r²SCAN run on AgNbF6 in Fm-3m finished: density = 3.19 g/cm³, cohesive energy = 4.67 eV/atom
r²SCAN run on GeN in C2/m finished: density = 5.25 g/cm³, energy above competing phases = 66 meV/atom, cohesive energy = 4.41 eV/atom, states at Fermi level = 0.04 per eV per atom
optB86b-vdW run on Sr4Bi2Te in I-42d finished: density = 5.90 g/cm³, energy above competing phases = -26 meV/atom
r2SCAN+U run on FeMoF6 in C2/m finished: density = 3.49 g/cm³, energy above competing phases = 35 meV/atom
r²SCAN run on Cs2MgGe4 in Cmcm finished: density = 3.75 g/cm³, energy above competing phases = 55 meV/atom, cohesive energy = 2.88 eV/atom
r²SCAN run on Ca2Fe3RuGe4 in P1 finished: density = 6.11 g/cm³, energy above competing phases = 32 meV/atom, cohesive energy = 4.37 eV/atom, states at Fermi level = 0.30 per eV per atom
r²SCAN run on Cr2NiIn in P4mm finished: density = 7.85 g/cm³, energy above competing phases = 181 meV/atom, cohesive energy = 3.44 eV/atom, states at Fermi level = 0.53 per eV per atom
r²SCAN run on tetragonal beta-bismuth sesquioxide finished: density = 8.91 g/cm³, energy above competing phases = 8 meV/atom, cohesive energy = 3.89 eV/atom [experiment: density = 9.14 g/cm³ (β, tetragonal); Bi2O3 (P21/c): cohesive energy = 3.61 eV per atom (heats of formation)]
r2SCAN+U run on LuCuO3 in Pnma finished: density = 8.76 g/cm³, energy above competing phases = 72 meV/atom
r2SCAN+rVV10 run on Sn(OH)Br in Pbam finished: density = 4.86 g/cm³, energy above competing phases = 8 meV/atom, cohesive energy = 3.61 eV/atom
r²SCAN run on GaB in P-3 finished: density = 5.38 g/cm³, energy above competing phases = 309 meV/atom, cohesive energy = 4.21 eV/atom, states at Fermi level = 0.23 per eV per atom
r2SCAN+rVV10 run on Sc4Ge4NO2F27 in P1 finished: density = 3.89 g/cm³, energy above competing phases = 96 meV/atom, cohesive energy = 4.86 eV/atom
r2SCAN+rVV10 run on Zn4PF5 in P2_1 finished: density = 4.68 g/cm³, energy above competing phases = 27 meV/atom, cohesive energy = 3.47 eV/atom
r2SCAN+rVV10 run on Cu3Ga2P4 in P-4m2, non-spin-polarized finished: density = 4.88 g/cm³, cohesive energy = 3.83 eV/atom, states at Fermi level = 0.295 per eV per atom
r²SCAN run on Sr5As2S2 in C2/m finished: density = 3.55 g/cm³, energy above competing phases = 127 meV/atom, cohesive energy = 4.01 eV/atom
r2SCAN+rVV10 run on CuPI5 in P1 finished: density = 4.76 g/cm³, energy above competing phases = 27 meV/atom, cohesive energy = 2.22 eV/atom, states at Fermi level = 0.43 per eV per atom